Computed values

GGA-PBEsol gives a K_{Cs} center in tetragonal Cs₂NaErF₆ (space group No. 139) (1 in 6) (remark: not the ground state; doubtful: the cells may be in different spin or electronic states, so their differences needn't come from the stated change) a substitution energy of -0.22 eV. r2SCAN+D3(BJ)-ATM gives a Zr_{In} center in orthorhombic Zn₂InPN₄ (space group No. 31) (1 in 4) (remark: doubtful: the moment doesn't fit the electron count, so bands are partly filled on this k-mesh) a calculated widest gap near the Fermi level of 2.059 eV and a calculated gap between filled and empty levels of 0.000 eV. r²SCAN predicts that a Va_{Ir}× center in tetragonal Ru₂IrSi₃ (space group No. 123) (24-atom cell, from the pure elements) has a formation energy of 0.24 eV. r2SCAN+SOC gives Ag substituting for Ir in D019 WIr3 (space group P63/mmc) (1 in 18) a density of states within about 0.4 eV of the Fermi level of 0.575 states/eV per atom. mBEEF gives rhombohedral BaCa₂Mg₂Sn₂ (space group No. 166) (remark: doubtful: it includes the strain energy of another functional's geometry) a formation energy of -0.47 eV/atom. HSE predicts that a Ge_{Sn} center in A15 Nb₃Sn (space group No. 223) (1 in 8) has a substitution energy of -0.52 eV. r²SCAN gives orthorhombic ordered Hf₀.₅Zr₀.₂₅Ti₀.₂₅GeO₄ (space group No. 25) a mean electron effective mass of 1.03 m_e. r2SCAN+rVV10 predicts that the (10-10) face of trigonal BaMnP₂Se₈ (space group No. 147) (5.3 Å film) (remark: doubtful) has a net magnetic moment of 0.33 μB/atom. r²SCAN predicts that the (100) face of monoclinic MnPt₂Cu₆ (space group No. 12) (5.3 Å film) (remark: not the ground state) has a work function of 4.24 eV. rVV10 gives a Caᵢ× center in rhombohedral CaPS₃ (space group No. 148) (40-atom cell) (remark: doubtful: the moment doesn't fit the electron count, so bands are partly filled on this k-mesh) a net spin moment of the cell of 0.966 μB and a largest spin moment on one atom of 0.022 μB. GGA-PBEsol predicts that cubic Mn₄Fe₇RhSi₄ (space group No. 215) has a density of states within about 0.4 eV of the Fermi level of 0.806 states/eV per atom, a spin polarisation near the Fermi level of 83.11 % and a largest spin moment on one atom of 2.485 μB. r²SCAN gives the (110) face of tetragonal Sc₃HfCu₂ (space group No. 99) (6.7 Å film) (remark: doubtful) a work function of 3.32 eV. r²SCAN predicts that vanadium replacing Pt (site 3 of 3) in a sheet of ordered PtS₁.₅Se₀.₅ (1 in 12) has a lattice constant a of 3.561 Å, a lattice constant b of 12.34 Å, a height between the outermost atoms of 3.002 Å, a mean distance from the doped site to its 6 nearest neighbours of 2.455 Å and a change in area per atom of -0.779 %. HSE predicts that orthorhombic VCu₇Ru (space group No. 44) has a calculated band gap of 0.00 eV. GGA-PBEsol predicts that a Sc_{Al} center in β1-Cu₃Al (1 in 8) has a density of states within about 0.4 eV of the Fermi level of 0.297 states/eV per atom. r2SCAN+SOC gives tetragonal HfRu₂Si₂ (space group No. 139) a density of states within about 0.2 eV of the Fermi level of 0.304 states/eV per atom.